DFT results

GaNi₄CuSe₈ (space group F4̄3m, no. 216), (110) biaxial strain, ε = -0.75%
functional: PBEsol
ρ: 6.527 g/cm3
average distance from each atom to its closest neighbor: 2.386 Å
shortest Cu–neighbor distance in the first coordination shell: 2.375 Å
longest Cu–neighbour distance in the first coordination sphere: 2.380 Å

MgZnS2 (space group Cm)
functional: r²SCAN
ρ: 3.030 g/cm3
average distance from each atom to its closest neighbor: 2.364 Å
unit cell dimension a: 6.781 Å
b: 11.74 Å
lattice parameter c: 6.350 Å
cell angle beta (conventional cell): 90.01 deg

HfTiSr₂O₆ (space group P4mm, no. 99)
functional: LDA
ρ: 6.589 g/cm3
average distance from each atom to its closest neighbor: 2.069 Å
unit cell dimension a: 5.577 Å
lattice parameter c: 4.032 Å
mean distance between the hafnium site and the 6 closest atoms: 2.026 Å

Ta₂NbGe₂Si₄ (space group C2, no. 5)
functional: PBE
ρ: 8.608 g/cm3
average distance from each atom to its closest neighbor: 2.603 Å
unit cell dimension a: 4.876 Å
b: 8.446 Å
lattice parameter c: 6.674 Å
cell angle beta (conventional cell): 90.06 deg

CsNiCl3 (space group P63/mmc)
functional: PBEsol
ρ: 3.897 g/cm3
average distance from each atom to its closest neighbor: 2.605 Å
unit cell dimension a: 7.084 Å
lattice parameter c: 5.844 Å
mean distance between the nickel site and the 6 closest atoms: 2.370 Å
measured: a = 7.18, c = 5.93 Å (smaller two-molecule cell, electron diffraction)

InBN₂ (space group R3, no. 146)
functional: PBE+D3(BJ)
ρ: 5.137 g/cm3
average distance from each atom to its closest neighbor: 1.635 Å
unit cell dimension a: 5.127 Å
lattice parameter c: 19.63 Å
mean distance between the indium site and the 3 closest atoms: 2.074 Å

L12 PtNi₃ (space group Pm3̄m, no. 221)
functional: PBE
ρ: 12.62 g/cm3
average distance from each atom to its closest neighbor: 2.584 Å
unit cell dimension a: 3.655 Å
mean distance between the platinum site and the 12 closest atoms: 2.584 Å
measured: a = 3.67 Å (cP4)

Sc₂GaBN₄ (space group Pm, no. 6)
functional: PBE
ρ: 3.982 g/cm3
average distance from each atom to its closest neighbor: 1.806 Å
unit cell dimension a: 5.071 Å
b: 3.356 Å
lattice parameter c: 5.557 Å
cell angle beta (conventional cell): 93.31 deg

AsSbSTe2 (space group R3m)
functional: PBEsol
ρ: 6.152 g/cm3
average distance from each atom to its closest neighbor: 2.793 Å
unit cell dimension a: 4.026 Å
mean distance between the arsenic site and the 6 closest atoms: 2.875 Å

Bi₄SbO₄I (space group C2/m, no. 12)
functional: r²SCAN
ρ: 9.028 g/cm3
average distance from each atom to its closest neighbor: 2.473 Å
unit cell dimension a: 13.44 Å
b: 3.981 Å
lattice parameter c: 8.198 Å
cell angle beta (conventional cell): 105.6 deg

zinc germanium dinitride (space group R3m, no. 160)
functional: PBE+D3(BJ)
ρ: 5.896 g/cm3
average distance from each atom to its closest neighbor: 1.880 Å
unit cell dimension a: 3.198 Å
lattice parameter c: 15.84 Å
average distance from the Ge site to the atoms in its nearest-neighbour shell: 1.785 Å

CsCl-type MoTa
functional: r²SCAN
ρ: 13.78 g/cm3
average distance from each atom to its closest neighbor: 2.788 Å

YInGa2Al2As6 (space group Cm)
functional: PBEsol
ρ: 4.643 g/cm3
average distance from each atom to its closest neighbor: 2.489 Å
unit cell dimension a: 15.47 Å
b: 4.126 Å
lattice parameter c: 9.917 Å
cell angle beta (conventional cell): 106.9 deg

NaAlTe2 (space group Amm2)
functional: PBE+D3(BJ)
ρ: 4.586 g/cm3
average distance from each atom to its closest neighbor: 2.760 Å
unit cell dimension a: 3.874 Å
b: 3.857 Å
lattice parameter c: 14.79 Å
mean distance between the sodium site and the 5 closest atoms: 3.106 Å

Zr3HfO8 (space group P-43m)
functional: PBEsol
ρ: 7.337 g/cm3
average distance from each atom to its closest neighbor: 2.084 Å
unit cell dimension a: 5.083 Å
mean distance between the hafnium site and the 4 closest atoms: 2.012 Å

BiGaPAs (space group P3m1)
functional: PBEsol
ρ: 5.921 g/cm3
average distance from each atom to its closest neighbor: 2.509 Å
unit cell dimension a: 3.915 Å
lattice parameter c: 8.124 Å
mean distance between the bismuth site and the 4 closest atoms: 2.896 Å

NaCsCl₂ (space group Cmcm, no. 63)
functional: PBE
ρ: 2.909 g/cm3
average distance from each atom to its closest neighbor: 2.953 Å
unit cell dimension a: 4.433 Å
b: 20.52 Å
lattice parameter c: 5.693 Å
mean distance between the sodium site and the 5 closest atoms: 2.790 Å

Al₈P₃As₅ (space group Cm, no. 8), Cm-ordered, unlike-pair fraction 33%
functional: PBE
ρ: 3.153 g/cm3
average distance from each atom to its closest neighbor: 2.428 Å
unit cell dimension a: 26.18 Å
b: 3.994 Å
lattice parameter c: 6.911 Å
cell angle beta (conventional cell): 95.02 deg

SbBP₂ (space group P3̄m1, no. 164)
functional: PBE+D3(BJ)
ρ: 4.787 g/cm3
average distance from each atom to its closest neighbor: 2.108 Å
unit cell dimension a: 3.202 Å
lattice parameter c: 15.20 Å
average distance from the Sb site to the atoms in its nearest-neighbour shell: 2.344 Å

Ir₃CoSi₄ (space group Pm, no. 6)
functional: PBEsol
ρ: 11.64 g/cm3
average distance from each atom to its closest neighbor: 2.356 Å
unit cell dimension a: 5.489 Å
b: 3.101 Å
lattice parameter c: 6.271 Å
cell angle beta (conventional cell): 90.48 deg

Li2SbNbO6 (space group R3)
functional: PBE
ρ: 5.027 g/cm3
average distance from each atom to its closest neighbor: 1.977 Å
unit cell dimension a: 5.185 Å
lattice parameter c: 13.81 Å
mean distance between the antimony site and the 6 closest atoms: 2.007 Å

AgLiCl₂ (space group I4₁/amd, no. 141)
functional: LDA
ρ: 4.345 g/cm3
average distance from each atom to its closest neighbor: 2.499 Å
unit cell dimension a: 5.209 Å
lattice parameter c: 10.46 Å
average distance from the Cl site to the atoms in its nearest-neighbour shell: 2.463 Å

Ga₃Al₄As₇ (space group R3m, no. 160), R3m-ordered, unlike-pair fraction 29%
functional: PBE
ρ: 4.224 g/cm3
average distance from each atom to its closest neighbor: 2.483 Å
unit cell dimension a: 4.059 Å
lattice parameter c: 69.56 Å

GeSb₂S₄ (space group I4̄m2, no. 119)
functional: PBEsol
ρ: 4.703 g/cm3
average distance from each atom to its closest neighbor: 2.678 Å
unit cell dimension a: 5.414 Å
lattice parameter c: 10.71 Å
average distance from the S site to the atoms in its nearest-neighbour shell: 2.699 Å

FePtNi2 (space group P4mm)
functional: PBE
ρ: 12.25 g/cm3
average distance from each atom to its closest neighbor: 2.539 Å
unit cell dimension a: 2.649 Å
lattice parameter c: 7.116 Å
mean distance between the iron site and the 12 closest atoms: 2.609 Å

HgScGe (space group F4̄3m, no. 216)
functional: PBE
ρ: 7.551 g/cm3
average distance from each atom to its closest neighbor: 2.832 Å
unit cell dimension a: 6.541 Å
mean distance between the mercury site and the 8 closest atoms: 2.832 Å

GaIn₃N₄ (space group P6₃mc, no. 186)
functional: PBEsol
ρ: 6.795 g/cm3
average distance from each atom to its closest neighbor: 2.024 Å
unit cell dimension a: 6.892 Å
lattice parameter c: 5.587 Å
closest interatomic contact involving gallium: 1.942 Å

ZrMoN2 (space group P4/mmm)
functional: PBE
ρ: 8.011 g/cm3
average distance from each atom to its closest neighbor: 2.229 Å
unit cell dimension a: 3.153 Å
lattice parameter c: 4.487 Å
mean distance between the zirconium site and the 6 closest atoms: 2.234 Å

indium(II) telluride (space group C2/m, no. 12), pressurized to 1.5 GPa
functional: PBE+D3(BJ)
ρ: 7.041 g/cm3
average distance from each atom to its closest neighbor: 2.892 Å
closest interatomic contact involving indium: 2.879 Å
measured: InTe (I4/mcm) at ambient pressure: density = 6.29 g/cm³ (298 K)

In₅NP₂As₂ (space group R3m, no. 160)
functional: PBE
ρ: 5.210 g/cm3
average distance from each atom to its closest neighbor: 2.486 Å
unit cell dimension a: 4.157 Å
lattice parameter c: 51.09 Å
average distance from the In site to the atoms in its nearest-neighbour shell: 2.542 Å

MgCdSe2 (space group P63mc)
functional: PBE
ρ: 4.314 g/cm3
average distance from each atom to its closest neighbor: 2.620 Å
unit cell dimension a: 4.315 Å
lattice parameter c: 14.06 Å
mean distance between the cadmium site and the 4 closest atoms: 2.673 Å

dibarium silicide (space group Fm3̄m, no. 225), (001) biaxial strain, ε = -0.75%
functional: PBEsol
ρ: 4.232 g/cm3
average distance from each atom to its closest neighbor: 3.379 Å
shortest Ba–neighbor distance in the first coordination shell: 3.379 Å
longest Ba–neighbour distance in the first coordination sphere: 3.379 Å
lattice strain Δd/d0 of the (001) planes: 0.371 %